Calculated properties

Q: What does TASK give for interstitial oxygen close to the interface of o-HfO2(100) with amorphous SiO2 (host a-SiO2, depth from interface 1: 1.2 Å, bonded neighbors: 2 O at q = +2, 1 Hf and 1 Si at q = -2) (remark: one site in one model; not converged with the cell's size; the same calculation in HSE06 missed its lab check)?
A: The thermodynamic transition level (0/-2) with respect to the valence band maximum of orthorhombic HfO2 is 1.98 eV.